Simulation summary

Formula	Space group	System	Functional	Remark	Result
monoclinic LiVF<sub>6</sub>	C2/m	+1.2% uniaxial strain along [001]	r²SCAN	-	energy relative to the unstrained cell 0.169 meV/atom; uniaxial stress, positive in tension 0.356 GPa
hexagonal Zn<sub>4</sub>InGaO<sub>7</sub>	P6<sub>3</sub>/mmc	-2.4% biaxial strain in the (11-20) plane	GGA-PBEsol	-	energy relative to the unstrained cell 9.039 meV/atom; mean in-plane stress, positive in tension -4.980 GPa
cubic MgCu<sub>4</sub>Sn	F-43m	-2% biaxial strain in the (001) plane	PET-OMAD-S (machine-learned potential)	-	energy relative to the unstrained cell 6.202 meV/atom; mean in-plane stress, positive in tension -3.659 GPa
trigonal ordered Sc<sub>0.25</sub>Al<sub>0.75</sub>N	P3m1	-0.5% biaxial strain in the (0001) plane	vdW-DF2	-	energy relative to the unstrained cell 0.705 meV/atom; mean in-plane stress, positive in tension -1.781 GPa
hexagonal ZnS	-	+2% biaxial strain in the (10-10) plane	CHGNet 0.3.0+D3(BJ) (machine-learned potential)	-	energy relative to the unstrained cell 5.292 meV/atom; mean in-plane stress, positive in tension 2.143 GPa
Zn6S2TeSe3	P1	+1.5% uniaxial strain along [001]	Stillinger-Weber (force field)	-	energy relative to the unstrained cell 1.444 meV/atom; uniaxial stress, positive in tension 1.370 GPa
orthorhombic Al<sub>2</sub>BAs<sub>3</sub>	Imm2	+0.5% biaxial strain in the (100) plane	PBEsol+D3	-	energy relative to the unstrained cell 0.606 meV/atom; mean in-plane stress, positive in tension 1.072 GPa
Ca2HgF6	Immm	+1.2% biaxial strain in the (001) plane	PET-MAD-S 1.6 (machine-learned potential)	-	energy relative to the unstrained cell 1.539 meV/atom; mean in-plane stress, positive in tension 1.494 GPa
Rb2NaP	P63/mmc	+1.5% biaxial strain in the (0001) plane, other dimensions held	GGA-PBEsol	-	energy relative to the unstrained cell 1.717 meV/atom; mean in-plane stress, positive in tension 0.622 GPa
cubic KTaO<sub>3</sub>	Pm-3m	-0.75% biaxial strain in the (110) plane	GGA-PBEsol	-	energy relative to the unstrained cell 2.009 meV/atom; mean in-plane stress, positive in tension -3.146 GPa
Cd4Zn3S5Te2	R3m	+1% biaxial strain in the (0001) plane, other dimensions held	GGA-PBEsol	-	energy relative to the unstrained cell 1.829 meV/atom; mean in-plane stress, positive in tension 1.164 GPa
rhombohedral Na<sub>2</sub>PbCdCl<sub>6</sub>	R3	+1.5% uniaxial strain along [1-100], other dimensions held	GGA-PBEsol	-	energy relative to the unstrained cell 0.717 meV/atom; uniaxial stress, positive in tension 0.580 GPa
L10 AuCu	P4/mmm	+2% uniaxial strain along [100]	r²SCAN+SOC	doubtful	energy relative to the unstrained cell 1.734 meV/atom
monoclinic MgPb<sub>2</sub>SnS<sub>4</sub>	P2/m	-1.2% uniaxial strain along [100]	SCAN	-	energy relative to the unstrained cell 0.680 meV/atom; uniaxial stress, positive in tension -0.767 GPa
monoclinic ScBiO<sub>3</sub>	Cc	-3% biaxial strain in the (001) plane	GGA-PBEsol	-	energy relative to the unstrained cell 12.63 meV/atom; mean in-plane stress, positive in tension -5.295 GPa
Hf2Ge	I4/mcm	-2% biaxial strain in the (001) plane	r²SCAN	doubtful	energy relative to the unstrained cell 15.56 meV/atom
monoclinic Cu<sub>2</sub>ZnSiS<sub>4</sub>	Pc	+1.5% biaxial strain in the (001) plane, other dimensions held	GGA-PBEsol	-	energy relative to the unstrained cell 5.134 meV/atom; mean in-plane stress, positive in tension 3.021 GPa
rhombohedral Y<sub>6</sub>WO<sub>12</sub>	R-3	+3% biaxial strain in the (11-20) plane	r²SCAN	-	energy relative to the unstrained cell 18.29 meV/atom; mean in-plane stress, positive in tension 6.887 GPa
Nb4W	I4/m	+1.5% biaxial strain in the (001) plane, other dimensions held	MACE-MPA-0 (machine-learned potential)	-	energy relative to the unstrained cell 10.48 meV/atom; mean in-plane stress, positive in tension 6.056 GPa
trigonal Ge<sub>5</sub>SnS<sub>5</sub>Te	P3m1	-1.2% biaxial strain in the (0001) plane	r²SCAN+rVV10	doubtful: it relaxed to a cell whose proportions differ from the given one's by over 8%	energy relative to the unstrained cell 0.336 meV/atom; mean in-plane stress, positive in tension 0.376 GPa
tetragonal ordered In<sub>0.5</sub>Al<sub>0.5</sub>Sb	P-4m2	-1.6% biaxial strain in the (001) plane	PET-MAD-S 1.6+D3(BJ) (machine-learned potential)	-	energy relative to the unstrained cell 3.321 meV/atom; mean in-plane stress, positive in tension -1.056 GPa
orthorhombic ZnBiI	Cmcm	+1.6% uniaxial strain along [001]	r²SCAN+D3(BJ)	-	energy relative to the unstrained cell 1.070 meV/atom; uniaxial stress, positive in tension 0.594 GPa
monoclinic CaO<sub>2</sub>	C2/c	+1% uniaxial strain along [010]	r²SCAN+D4	-	energy relative to the unstrained cell 0.514 meV/atom; uniaxial stress, positive in tension 1.350 GPa
monoclinic HfSe<sub>3</sub>	P2<sub>1</sub>/m	-0.75% uniaxial strain along [010]	rVV10	-	energy relative to the unstrained cell 0.540 meV/atom; uniaxial stress, positive in tension -0.877 GPa